Computed values

formula & symmetry & functional & result \\
\hline
NbMo2Pt & P42/mmc & HSE06 hybrid DFT & mean density of states in a window of roughly ±0.2 eV centred on EF 0.951 states/eV per atom \\
YAg2In & Fm-3m & HISS & mean density of states in a window of roughly ±0.2 eV centred on EF 0.262 states/eV per atom; Fermi-surface average of vF 9.033 10⁵ m/s \\